Calculated properties

Ru₂VSi [P4/mmm] by DFT-r2SCAN => formation energy per atom -0.56 eV per atom
Hf₅Ge₃B [P6₃/mcm] by DFT-r2SCAN => formation energy per atom -0.80 eV per atom
Ge₃P₄ [Pnma] by DFT-HSE06 => formation energy per atom -0.01 eV per atom
KPt₂In [I-42d] by r²SCAN+rVV10 => formation energy per atom 0.13 eV per atom
YGaN₂ [Fdd2] by DFT-r2SCAN => formation energy per atom -1.07 eV per atom
Rh₃IrO₆ [R3] by DFT-r2SCAN => formation energy per atom -0.80 eV per atom
Y₂GaSi [Amm2] by DFT-r2SCAN => formation energy per atom -0.86 eV per atom
Mo₃Te₂Se₄ [C2/c] by r²SCAN+rVV10 => formation energy per atom -0.59 eV per atom
La₄RuCI₂ [P-3m1] by DFT-r2SCAN => formation energy per atom -0.89 eV per atom
ScZr₂N₃ [P4/nmm] by DFT-r2SCAN => formation energy per atom -2.04 eV per atom
CaPd3O6 [Cmmm] by DFT-HSE06 => formation energy per atom -0.97 eV per atom
K2Ag2Au [Immm] by DFT-r2SCAN => formation energy per atom -0.13 eV per atom